{"compound": "NO adsorbed on Mo(110) already carrying 2.9 (CH3)3CN adsorbates per square nanometre", "system": "1.75 nm² cell", "method": "rev-vdW-DF2", "remark": "this method missed its lab check on clean surfaces", "adsorbate binding energy (negative = attractive) [eV]": -3.80}
{"compound": "Cl2 on a-Al2O3 with 7.2 F per nm²", "system": "coverage 0.90 per nm², intact", "method": "HSE06-D3//r2SCAN+rVV10", "remark": "not checked against measurements; one small patch, and a learned potential made the glass; the surface is metastable, as it has a lower form", "electronic adsorption energy ΔE_ads, exothermic negative [eV]": -0.52}
{"compound": "RhCl3 on Al/Rh-terminated RhAl(110) in the presence of preadsorbed CH3CH(CH2)CH3 (3.0 × 10¹⁴ cm⁻²)", "system": "1.01 nm² cell", "method": "optB88-vdW//rev-vdW-DF2", "remark": "the same calculation in rev-vdW-DF2 missed its lab check on clean surfaces; the layer rearranges into a higher form than its reference, and a lower one may exist; an adsorbed state may be short-lived; it may split as it lands", "adsorbate binding energy (negative = attractive) [eV]": -4.69, "coverage-induced change in adsorption energy from the clean surface (positive if weaker) [eV]": -0.09}
{"compound": "CH3CH(CH3)NH2 adsorbed on the (10-11) facet of Ni2Al3 with Al as the terminating layer", "method": "rev-vdW-DF2", "remark": "this method missed its lab check", "adsorbate binding energy (negative = attractive) [eV]": -1.36, "formation energy taking CH4(g), NH3(g) and H2(g) as reference states [eV]": 0.72}
{"compound": "H2O on the DMBD-covered Ru(10-15) surface (1.2 DMBD nm⁻²)", "system": "1.69 nm² cell, dmbd: 2,3-dimethylbutadiene", "method": "optB88-vdW//rev-vdW-DF2", "remark": "the same calculation in rev-vdW-DF2 missed its lab check on clean surfaces", "adsorbate binding energy (negative = attractive) [eV]": -0.81}
{"compound": "Ni(CO)4 adsorbed on the Si-terminated NiSi2(111) surface pre-covered by 7.8 Cl nm⁻²", "system": "1.15 nm² cell", "method": "rev-vdW-DF2", "remark": "this method missed its lab check on clean surfaces", "adsorbate binding energy (negative = attractive) [eV]": -0.28, "coverage-induced change in adsorption energy from the clean surface (positive if weaker) [eV]": 0.09}
{"compound": "SiH2Cl2 adsorption on CoSi(100) terminated by both Co and Si, bearing 1.9 preadsorbed ethylcyclopentadienyl ligands per nm²", "system": "1.56 nm² cell", "method": "optB88-vdW//rev-vdW-DF2", "remark": "the same calculation in rev-vdW-DF2 missed its lab check on clean surfaces; it may split as it lands", "adsorbate binding energy (negative = attractive) [eV]": -1.78}
{"compound": "SiCl3OC(CH3)(CHC(CH3)(O)) adsorbed on Ni/Si-terminated NiSi(010) (axes b < a < c)", "method": "optB88-vdW//rev-vdW-DF2", "remark": "the same calculation in rev-vdW-DF2 missed its lab check; a lower, chelated state may have been missed", "adsorbate binding energy (negative = attractive) [eV]": -2.48, "E_form relative to CH4, H2O, SiH4, HCl and H2 gases [eV]": -0.20}
{"compound": "adsorbed CO on a bare β-Si3N4 (10-10) surface", "system": "coverage 0.76 per nm², intact", "method": "rev-vdW-DF2//r2SCAN+rVV10", "remark": "not checked against measurements; a bond of the surface opens", "electronic adsorption energy ΔE_ads, exothermic negative [eV]": -1.65}
{"compound": "F2 adsorbed on chlorinated rutile TiO2(110), with 2.6 terminal Cl and 2.6 bridging Cl per nm²", "system": "coverage 0.87 per nm², intact", "method": "rev-vdW-DF2//r2SCAN+rVV10", "remark": "not checked against measurements; depends on the slab's thickness; at best metastable, as a reacted form is lower in r2SCAN+rVV10", "electronic adsorption energy ΔE_ads, exothermic negative [eV]": -0.27}
{"compound": "atomic Cl adsorbed on Si-terminated PtSi(011) (axes b < a < c) precovered with 17.7 Pt per nm²", "system": "1.58 nm² cell", "method": "rev-vdW-DF2", "remark": "this method missed its lab check on clean surfaces", "adsorbate binding energy (negative = attractive) [eV]": -3.07, "coverage-induced change in adsorption energy from the clean surface (positive if weaker) [eV]": 0.75}
{"compound": "Ir(acac)3/Ir(100)", "system": "acac: acetylacetonate", "method": "optB88-vdW//rev-vdW-DF2", "remark": "the same calculation in rev-vdW-DF2 missed its lab check", "adsorbate binding energy (negative = attractive) [eV]": -3.13, "E_f (vs. Ir(s), CH4(g), H2O(g), H2(g)) [eV]": 13.54}